Calculated properties

| Formula | Space group | Functional | Result |
|---|---|---|---|
| Cs3AuBr | Ama2 | r2SCAN | width of the transparency window above the lowest plasmon 0.00 eV; width of the hyperbolic energy window 0.27 eV; C* value in CIELAB colour space 10; CIE L* 22; a* value -2; CIELAB b* -10 |
| Ba$_{2}$WO$_{4}$ | I4/mmm, #139 | r2SCAN | width of the transparency window above the lowest plasmon 0.11 eV; C* value in CIELAB colour space 28; CIE L* 48; a* value 15; CIELAB b* 24; smallest eigenvalue of the plasma frequency tensor 0.43 eV |
| Y$_{4}$AsS$_{3}$ | I4/mmm, #139 | r2SCAN | width of the transparency window above the lowest plasmon 0.14 eV; width of the hyperbolic energy window 0.00 eV; C* value in CIELAB colour space 60; CIE L* 66; a* value 37; CIELAB b* 47 |
| Mg2HfZr3N6 | C2/m | r2SCAN | width of the transparency window above the lowest plasmon 0.00 eV; width of the hyperbolic energy window 0.00 eV; C* value in CIELAB colour space 26; CIE L* 38; a* value 18; CIELAB b* -19 |